Calculated properties

MgGa2SnN4 (110) (space group #31), against: water by band alignment in G0W0 (on r2SCAN's bands) (remark: about 0.6 eV less on a face of like energy) => height of the G0W0 conduction band minimum above the proton reduction level at pH 7 0.32 eV, limiting driving force for water splitting at pH 7 on the most stable surface (G0W0) 0.32 eV
MgZn2O3 (space group Imm2), (010) surface, against: water by band alignment in G0W0 (on r2SCAN's bands) => height of the G0W0 conduction band minimum above the proton reduction level at pH 7 0.02 eV, depth of the G₀W₀ valence band maximum below the water oxidation level at pH 7 2.58 eV, G0W0 limiting driving force for water splitting at pH 7 0.02 eV
Sr3Ga3N5 (10-1) (space group #2) by band alignment in G0W0 (on r2SCAN's bands) (remark: about 0.5 eV less on a face of like energy) => height of the G0W0 conduction band minimum above the proton reduction level at pH 7 3.17 eV